First-principles data

Calculations on monoclinic FeRh2Se6 (C2/m, #12) with PET-OMat-S (machine-learned potential) yield a compression modulus of 95 GPa.